Computed values

Task: estimate the harmonic transition-state theory on r2SCAN+rVV10//rev-vdW-DF2 result for the reaction Ti(N(CH3)2)2Cl2* → Ti(N(CH3)2)Cl2* + N(CH3)2* on Al-terminated Al3Ti(110) precovered with 7.1 CH3 per nm² (lateral cell area: 1.4 nm²) (remark: the same calculation in rev-vdW-DF2 missed its lab check on clean surfaces' barriers; the layer has a lower arrangement that the search missed; the layer rearranges into a higher form than its reference, and a lower one may exist; the search may have missed a lower arrangement of the layer; the layer is metastable; only an estimate, as no saddle converged; may be too fast, as any rise to the separated fragments isn't counted).
Answer: log10 of the reaction probability per collision from the gas (300 °C, if the layer doesn't block it) -30.3